Computed values

cubic BaSrIn2O6 (Fm-3m) | TPSS | average volume per atom: 15.0 Å³ per atom
Cd2HgSe3 (Cmc21) | PET-OMAD-S (machine-learned potential) | average volume per atom: 28.4 Å³ per atom
CsAgHgSe2 (I-4m2) | MS1 | average volume per atom: 29.8 Å³ per atom
orthorhombic VIr5 (Cmmm) | PET-OMat-S (machine-learned potential) | average volume per atom: 14.2 Å³ per atom
rhombohedral CaLaSe2 (R-3m) | DFT (PBEsol) | average volume per atom: 26.2 Å³ per atom
Ge4Se2STe (Cmmm) | B3LYP | average volume per atom: 24.4 Å³ per atom
Bi2OSe2 (Cmc21) | DFT-LDA | average volume per atom: 23.2 Å³ per atom
cubic Ta3NbCo4Ge4 (P-43m) | MACE-MPA-0+D3(BJ) (machine-learned potential) | average volume per atom: 15.3 Å³ per atom